- non-crystalline In₂O₃–SnO₂–WO₃–SiO₂ (23.5 mol% In₂O₃, 42 mol% SnO₂, 22.2 mol% WO₃, 12.3 mol% SiO₂): r²SCAN+rVV10 (remark: a learned potential made the glass) mass density (ρ) 6.34 g cm⁻³